First-principles data

crystal & symmetry & case & method & remark & result \\
\hline
Y$_2$CoGe & Amm2, orthorhombic & - & PET-OMat-S (machine-learned potential) & - & incompressibility 73 GPa \\
Sr$_2$ScBiO$_6$ & I4/m, tetragonal & - & r2SCAN meta-GGA & - & volume 13.8 Å^3/atom \\
CaAgCdSi$_2$ & I-4m2, tetragonal & - & HISS & - & softest optical mode frequency at q = 0 (negative if unstable) 85.06 1/cm \\
Ba$_2$ZrPtO$_6$ & Fm-3m, cubic & - & DD-r2SCANH+SOC & - & calculated energy band gap 3.58 eV \\
GaAlN$_2$ & Cm, monoclinic & ε = +2.25% along [100], all other strain components zero & DFT (PBEsol) & - & static ε$_r$ 9.8 \\
Mg2Y6Ga3Si & I4mm & - & r2SCAN meta-GGA & - & DOS within ~0.4 eV of E$_F$ 0.604 states/eV per atom \\
LiSc2NbO6 & R3 & +1.5% biaxial strain in the (0001) plane & MACE-MPA-0 (machine-learned potential) & - & volume 12.3 Å^3/atom \\
Fr$_2$LuAgBr$_6$ & Fm-3m, cubic & - & DFT (PBEsol) & - & harmonic mean of the directional hole effective masses 0.616 m_e; Hill shear modulus 9.90 GPa; Young's modulus (Voigt–Reuss–Hill average) 26.47 GPa; C$_{11}$ 41.50 GPa; C$_{12}$ 19.86 GPa \\
Zr$_2$In & P6$_3$/mmc, hexagonal & - & vdW-DF-C09 & without LO-TO splitting & ω$_{max}$(Γ) 207 1/cm \\
HfTiTa$_4$ & F-43m, cubic & - & PET-OMat-S (machine-learned potential) & without LO-TO splitting & ω$_{max}$(Γ) 242 1/cm \\
Al$_2$AsSb & R3m, rhombohedral & uniaxial [0001] strain of +3% & r2SCAN meta-GGA & - & mean transverse strain ε$_{trans}$ -0.570 % \\
Ca$_2$GeTe$_3$ & P-3m1, trigonal & - & DD-r2SCANH & - & calculated smallest direct gap 2.273 eV \\